Simulation summary

Within r2SCAN+rVV10 shifted to the HSE06 gap, C4H14Cl2N2O (C2/c, #15) is found to have a refractive index at 589 nm normal to the ab plane of 1.62, a refractive index for 589 nm light polarised parallel to the b-axis of 1.64 and a refractive index n_a at 589 nm of 1.66.